First-principles data

According to PBEsol+D3, GaLiS2 (space group R3m, rhombohedral) has a mean electron effective mass of 0.35 m_e.

According to DFT-PBEsol, ZrLi8O6 (space group R-3, rhombohedral) (remark: doubtful) has a mean electron effective mass of 1.81 m_e.

At the GLLB-SC level, HgCs2S2 (space group Pbam, orthorhombic) shows a mean electron effective mass of 0.70 m_e.

According to DFT-PBE, InYN2 (space group I4/mmm, tetragonal) has a mean electron effective mass of 0.13 m_e.

According to PBE+D3(BJ), Al4GaP5 (space group Imm2, orthorhombic) (+1% uniaxial strain along [010]) has a mean electron effective mass of 0.34 m_e.

At the PBE+D3(BJ) level, Ga6N5P (space group P-6m2) (remark: doubtful: the gap is so narrow that the bands may be inverted) shows a mean electron effective mass of 0.14 m_e.

At the DFT-PBE level, Cs2SnCdI6 (space group P4/m) (-0.75% biaxial strain in the (100) plane) (remark: doubtful) shows a mean electron effective mass of 0.35 m_e.

At the DFT-r2SCAN level, B2NP (space group P3m1, trigonal) shows a mean electron effective mass of 0.41 m_e.

At the r2SCAN+D4 level, SrCaC2O6 (space group Pmc21) (+2.25% biaxial strain in the (001) plane, other dimensions held) shows a mean electron effective mass of 0.87 m_e.

At the rev-vdW-DF2 level, NiPSe3 (space group R3, rhombohedral) (+1.5% biaxial strain in the (0001) plane, other dimensions held) (remark: doubtful: the gap is so narrow that the bands may be inverted) shows a mean electron effective mass of 0.65 m_e.

According to DFT-PBEsol, AlLaO3 (space group Imma, orthorhombic) (+2% uniaxial strain along [001]) has a mean electron effective mass of 0.66 m_e.

According to PBE+U+D3(BJ)-ATM, ZrGeO4 (space group P4/nbm, tetragonal) has a mean electron effective mass of 1.08 m_e.

At the PBE+D3(BJ) level, In6Ga2Se5S3 (space group P3m1) (+1.5% uniaxial strain along [1-100]) shows a mean electron effective mass of 0.08 m_e.

According to WC, AlLuO3 (space group R-3, rhombohedral) (on the lattice of ScAlO3) has a mean electron effective mass of 0.68 m_e.

According to LAK, Ta2O5 (space group Cm, monoclinic) (+1.5% shear strain between [001] and [010]) has a mean electron effective mass of 2.62 m_e.

According to DFT-r2SCAN, SiO2 (space group C2/c, monoclinic) (-1.5% uniaxial strain along [100]) has a mean electron effective mass of 0.54 m_e. Experimentally, SiO2 (amorphous) has an electron mass of 0.5 m_e (film, tunnelling effective mass, thermally grown thin oxide, Fowler-Nordheim tunnelling).

According to RPBE, Zr2PbCaO6 (space group Amm2, orthorhombic) (at 16 GPa) has a mean electron effective mass of 0.77 m_e.

At the DFT-PBE level, Mg2Pb3S3Se2 (space group R3m, rhombohedral) shows a mean electron effective mass of 0.32 m_e.

According to rSCAN, SnHfZrPb3O9 (space group Pm, monoclinic) (remark: doubtful) has a mean electron effective mass of 0.37 m_e.

At the DFT (LDA) level, Al6GaN7 (space group R3m, rhombohedral) (+1.5% biaxial strain in the (0001) plane) shows a mean electron effective mass of 0.38 m_e.

At the TASK level, Zn5Sn3Se7Te (space group Pm, monoclinic) shows a mean electron effective mass of 0.56 m_e.

At the DFT-r2SCAN level, NbTaAl2O8 (space group Pnc2, orthorhombic) (+1.5% biaxial strain in the (100) plane) shows a mean electron effective mass of 1.15 m_e.

At the PBE+D3(BJ) level, BiSeCl (space group Pnma, orthorhombic) (+3.38% shear strain between [010] and [001]) shows a mean electron effective mass of 0.34 m_e.

At the BLYP level, cubic PbRbBr3 (space group Pm-3m, cubic) shows a mean electron effective mass of 0.22 m_e.